tetragonal CaGeN in No. 129 was studied in DFT-r2SCAN (remark: metallic, and in good metals electrons carry most of the heat), where its electronic thermal conductivity by Wiedemann Franz at 300 K equals 34 W/(m K), its bulk over shear modulus equals 1.57, its longitudinal sound speed equals 6.10 km/s, its transverse sound speed equals 3.58 km/s, its mean sound speed equals 3.97 km/s, its Debye temperature equals 470 K and its minimum lattice thermal conductivity equals 1.2 W/(m K).